When an O vacancy near the interface of amorphous SiO2 on amorphous InGaZnO4 (model 2) (0.5 Å into the amorphous InGaZnO4 from interface 2, at a site bonded to 2 In + 1 Si) is calculated with TASK (remark: one site in one model; shallow levels aren't counted; the defect moves or rebonds away from this site; a lower structure may be missing), the stable charge with the Fermi level at the VBM of amorphous InGaZnO4 is 2 e and the stable charge with the Fermi level at the CBM of amorphous InGaZnO4 is 0.00 e.
When an O vacancy near the interface of amorphous Al2O3 on amorphous InGaZnO4 (2.5 Å into the amorphous InGaZnO4 from interface 2, at a site bonded to 1 Ga + 2 In + 1 Zn) is calculated with TASK (remark: one site in one model; shallow levels aren't counted; a nearby site is lower; a lower state of another sort isn't counted; a lower structure may be missing), the stable charge with the Fermi level at the VBM of amorphous InGaZnO4 is 2 e and the stable charge with the Fermi level at the CBM of amorphous InGaZnO4 is 0.00 e.